- Li2SnMoO6 [R3]: CHGNet 0.3.0 (machine-learned potential) (remark: without LO-TO splitting) highest zone-center phonon frequency 684 cm⁻¹